Calculated properties

| Crystal | Space group | Theory | Result |
|---|---|---|---|
| Rb2NpCl4F2 | C2/m | r2SCAN+U | average QTAIM atomic volume of Rb 28.4 Å3; average QTAIM atomic volume of Np 17.8 Å3; average QTAIM atomic volume of Cl 33.5 Å3; average QTAIM atomic volume of F 18.3 Å3 |
| Cs5TlF6 (cesium thallium fluoride) | C2/m | r²SCAN | average QTAIM atomic volume of Cs 35.4 Å3; average QTAIM atomic volume of Tl 31.5 Å3; average QTAIM atomic volume of F 17.5 Å3 |
| Ni2FeSe4 | C2/m | r²SCAN | average QTAIM atomic volume of Ni 10.8 Å3; average QTAIM atomic volume of Fe 10.8 Å3; average QTAIM atomic volume of Se 23.1 Å3 |
| KAuSe2 (potassium gold selenide) | P4/mbm | r2SCAN+rVV10 | average QTAIM atomic volume of K 20.5 Å3; average QTAIM atomic volume of Au 24.6 Å3; average QTAIM atomic volume of Se 31.2 Å3 |